DFT results

Formula & Symmetry & System & Theory & Remark & Result \\
\hline
monoclinic hafnia & - & pair made of tungsten on the hafnium site and a vacancy on the hafnium sublattice (W$_\text{Hf}$–V$_\text{Hf}$), charge -1, spin 1/2, about C1 symmetry, nucleus: Hf with 7 O at 2.05 to 2.21 Å, 2.11 Å from the atom with the most spin & hybrid DFT (HSE06) & this charge is never the stable one & net spin on the atom (in its Voronoi cell) -0.013 electrons; net s spin on the atom (in its PAW sphere) -0.001 electrons; net p spin on the atom (in its PAW sphere) -0.001 electrons; net d spin on the atom (in its PAW sphere) -0.014 electrons \\
m-zirconium dioxide & - & tellurium on the oxygen site (Te$_\text{O}$), charge -1, spin 1/2, on the O site with 3 Zr at a mean 2.09 Å, about C1 symmetry, nucleus: Zr with 6 O at 2.11 to 2.26 Å and 1 Te at 2.60 Å, with the most spin & r2SCAN on HSE06 geometries & - & net spin on the atom (in its Voronoi cell) 0.357 electrons \\
4H-silicon carbide & P6$_{3}$mc & pair made of aluminum on the silicon site and aluminum on the silicon site (Al$_\text{Si}$–Al$_\text{Si}$), 4H polytype, charge -1, spin 1/2, on the hexagonal site of Si and the hexagonal site of Si, about Cs symmetry, nucleus: Si with 4 C at 1.87 to 1.90 Å, 4.77 Å from the atom with the most spin, mean of 2 alike & DD-PBE0 on HSE06 geometries & - & net spin on the atom (in its Voronoi cell) 0.009 electrons \\
HfZrO4 & Pc & Rh on Hf's site, polar orthorhombic phase, Hf and Zr in alternate (001) planes, charge +1, spin 1, about C1 symmetry, nucleus: Zr with 7 O at 2.03 to 2.33 Å, 3.4 Å from the atom with the most spin & DD-PBE0 on HSE06 geometries & - & net spin on the atom (in its Voronoi cell) 0.002 electrons \\